Calculated properties

[HSE] Pd3Be in Cmcm (remark: not checked against measurements): ballistic-limit conductance per cross-sectional area, current crossing the (111) plane = 0.674 ×10¹⁵ S/m², orientation-averaged ballistic conductance per unit area = 0.626 ×10¹⁵ S/m²
[TASK] LiIr3 in Imm2 (remark: not checked against measurements): ballistic-limit conductance per cross-sectional area, current crossing the (111) plane = 1.10 ×10¹⁵ S/m², orientation-averaged ballistic conductance per unit area = 0.972 ×10¹⁵ S/m²
[HSE] CaAg2 in Imma (remark: not checked against measurements): ballistic-limit conductance per cross-sectional area, current crossing the (001) plane = 0.490 ×10¹⁵ S/m², ballistic-limit conductance per cross-sectional area, current crossing the (100) plane = 0.567 ×10¹⁵ S/m², ballistic-limit conductance per cross-sectional area, current crossing the (010) plane = 0.434 ×10¹⁵ S/m², ballistic-limit conductance per cross-sectional area, current crossing the (110) plane = 0.560 ×10¹⁵ S/m², ballistic-limit conductance per cross-sectional area, current crossing the (101) plane = 0.559 ×10¹⁵ S/m², ballistic-limit conductance per cross-sectional area, current crossing the (011) plane = 0.457 ×10¹⁵ S/m²
[r²SCAN with spin–orbit coupling] Pt3Ge2 in Cmcm (remark: not checked against measurements; the lattice has imaginary phonons at 295 K in one or more functionals): ballistic-limit conductance per cross-sectional area, current crossing the (001) plane = 0.484 ×10¹⁵ S/m², ballistic-limit conductance per cross-sectional area, current crossing the (100) plane = 0.693 ×10¹⁵ S/m², ballistic-limit conductance per cross-sectional area, current crossing the (010) plane = 0.460 ×10¹⁵ S/m², ballistic-limit conductance per cross-sectional area, current crossing the (110) plane = 0.674 ×10¹⁵ S/m², ballistic-limit conductance per cross-sectional area, current crossing the (101) plane = 0.650 ×10¹⁵ S/m², ballistic-limit conductance per cross-sectional area, current crossing the (011) plane = 0.478 ×10¹⁵ S/m²
[r²SCAN] Nb5B6 in Cmmm, in the setting with a < b (remark: not checked against measurements): ballistic-limit conductance per cross-sectional area, current crossing the (111) plane = 0.584 ×10¹⁵ S/m², orientation-averaged ballistic conductance per unit area = 0.596 ×10¹⁵ S/m²
[r²SCAN] Ti2Ni-type Mg2Pd, r2SCAN-relaxed structure: ballistic-limit conductance per cross-sectional area, current crossing the (001) plane = 0.446 ×10¹⁵ S/m², ballistic-limit conductance per cross-sectional area, current crossing the (110) plane = 0.452 ×10¹⁵ S/m², ballistic-limit conductance per cross-sectional area, current crossing the (111) plane = 0.444 ×10¹⁵ S/m²
[r²SCAN with spin–orbit coupling] ZrPtGa in P-62m (remark: not checked against measurements; the lattice has imaginary phonons at 295 K in one or more functionals): ballistic-limit conductance per cross-sectional area, current crossing the (0001) plane = 0.528 ×10¹⁵ S/m², ballistic-limit conductance per cross-sectional area, current crossing the (10-10) plane = 0.0559 ×10¹⁵ S/m², ballistic-limit conductance per cross-sectional area, current crossing the (11-20) plane = 0.0558 ×10¹⁵ S/m², ballistic-limit conductance per cross-sectional area, current crossing the (10-11) plane = 0.456 ×10¹⁵ S/m², orientation-averaged ballistic conductance per unit area = 0.269 ×10¹⁵ S/m²
[LAK] MoCo2B4 in Immm (remark: not checked against measurements): ballistic-limit conductance per cross-sectional area, current crossing the (111) plane = 0.573 ×10¹⁵ S/m², orientation-averaged ballistic conductance per unit area = 0.511 ×10¹⁵ S/m²